When ordered Si₀.₅Ge₀.₂₅Sn₀.₂₅ (P4̄m2) ((001) in-plane biaxial strain of -1%) is calculated with GFN1-xTB (tight binding), the average volume per atom is 24.7 Å^3/atom.
When LiBaF3 (Pm-3m) (at 2 GPa) is calculated with PBEsol, the average volume per atom is 12.1 Å^3/atom.